Compound	Symmetry	Case	Functional	Remark	Equilibrium activation energy of diffusion by Si vacancies, from its most stable site (Nb-rich) [eV]	Equilibrium activation energy of diffusion by Si vacancies, from its most stable site (Si-rich) [eV]
hexagonal NbSi₂	#180	Be impurity, rich limits set by the pure elements or spontaneous vacancies, ignoring other compounds	optB86b-vdW on r2SCAN geometries	the same calculation in r2SCAN missed its lab check	2.52	3.32